Y₂SbAs (R3̄m)
functional: r²SCAN+rVV10
theoretical band gap in the presence of spin-orbit coupling: 0.00 eV

C16H11BrI2Te (P-1)
functional: r²SCAN+rVV10
mean Bader basin volume V_Bader of C: 11.3 Å3
mean Bader basin volume V_Bader of H: 6.8 Å3
mean Bader basin volume V_Bader of Te: 24.1 Å3
mean Bader basin volume V_Bader of I: 50.0 Å3
mean Bader basin volume V_Bader of Br: 33.5 Å3

ZnRhBa₂ (R3m)
functional: r²SCAN+rVV10
spectral extent of optical hyperbolicity: 0.00 eV
average imaginary part of the interband relative permittivity (800–2500 nm): 21

BiY₂K₃S₆ (C2/m)
functional: r²SCAN+rVV10
E_f: -1.79 eV atom⁻¹

Na₂MnS₂O₈ (C2/c)
functional: r²SCAN+U
electron effective mass m*: 0.58 m_0

Y₆O (Pnma)
functional: DFT-r2SCAN
Y–O nearest-neighbor distance: 2.40 angstrom

EuTlBr₃ (Cmcm)
functional: r²SCAN+rVV10
electron DOS effective mass: 0.30 m_0
electron effective density of states (Nc) at room temperature: 4e+18 cm⁻³
energy offset of the next same-spin conduction band: 0.57 eV
absolute energy difference between the majority- and minority-spin conduction band edges: 0.20 eV
m_h*: 30 m_0
effective hole mass for density of states calculations: 25 m_0

LaIn(PO4)2 (P-3)
functional: DFT-r2SCAN
5d-projected electron count per La site in the occupied bands: 1.0
occupied La 5d band centre relative to the VBM: -2.58 eV
4f-projected electron count per La site in the occupied bands: 0.2
occupied La 4f band centre relative to the VBM: -1.51 eV
5s-projected electron count per In site in the occupied bands: 0.5
occupied In 5s band centre relative to the VBM: -6.38 eV

Mo₃Se₃I (R3̄)
functional: DFT-HSE06
theoretical electronic band gap: 0.00 eV

BeGeSb₂ (I4̄2d)
functional: r²SCAN+rVV10
Ge quadrupolar coupling magnitude: 1.28 MHz
maximum germanium nuclear quadrupole resonance (NQR) frequency: 0.213 MHz
V_zz(Sb): -32.7 ×10²¹ V/m²
EFG asymmetry parameter η at the Sb site: 0.62
Sb quadrupolar coupling magnitude: 430 MHz
maximum antimony nuclear quadrupole resonance (NQR) frequency: 121 MHz

La₄GeSeS₂ (P2/m)
functional: r²SCAN+rVV10
ħω_p: 3.64 eV
RMS Fermi velocity: 5.98 ×10⁵ m/s
ρλ: 23.0 ×10⁻¹⁶ Ω m²
minimum plasma energy ħω_p: 3.47 eV
ħω_p (max): 3.85 eV
electrical resistivity times electron mean free path (ρ·λ) for transport along the best axis: 20.8 ×10⁻¹⁶ Ω m²

C6H11BrN2O (P-1)
functional: r²SCAN+rVV10
slope of E_g versus pressure: -202 meV/GPa
theoretical band gap volume deformation potential: 2.54 eV
theoretical direct-gap volume deformation potential a_V: 1.62 eV
bulk modulus −V(∂P/∂V): 12.6 GPa